First-principles data

## SiBr2Cl2 in C2/c, no. 15, (31-1)-oriented surface
r²SCAN+rVV10 results
surface energy σ: 0.09 J m⁻²

## Ho2Al3 in Fdd2, no. 43, (331)-oriented surface
DFT-r2SCAN results
surface energy σ: 1.29 J m⁻²